Simulation summary

rhombohedral BaCu2Ga (R-3m, #166), (10-14) face
functional: DFT (PBE)
work function Φ: 2.77 eV

tetragonal KBaBe3P3 (P4/nmm, #129)
functional: r²SCAN+rVV10
net spin moment: 0.00 μB/atom

tetragonal GaZrTe (I4/mmm, #139), (001) face
functional: r²SCAN+rVV10
surface energy: 0.57 J m⁻²

tetragonal Y2O2BrCl (P4mm, #99)
functional: r²SCAN+rVV10
net spin moment: 0.00 μB/atom

hexagonal Mg3Au (P6_3/mmc, #194), (11-21) face
functional: r2SCAN meta-GGA
surface energy: 1.03 J m⁻²

Na2ErCl4F (Immm)
functional: r2SCAN meta-GGA
remark: 4f levels left out
theoretical band gap: 5.79 eV

rhombohedral Na3AlBr6 (R-3, #148)
functional: r²SCAN+rVV10
density: 3.54 g/cc
E_hull (compound itself excluded from the hull): 68 meV per atom
cohesive energy: 3.13 eV atom⁻¹

tetragonal CsCeTe4 (P4/nbm, #125)
functional: r²SCAN+rVV10
E_f: -1.15 eV atom⁻¹